[r²SCAN] MgCaGeO₄ olivine: elastic modulus c44 = 56.4 GPa, elastic modulus c55 = 57.1 GPa, elastic modulus c66 = 46.2 GPa
[r²SCAN] tetragonal AlGa₄Ag₃Ba₂ (P4̄m2, #115): average Bader volume of Ba = 26.5 Å3, average Bader volume of Ag = 24.3 Å3, average Bader volume of Ga = 22.4 Å3, average Bader volume of Al = 16.6 Å3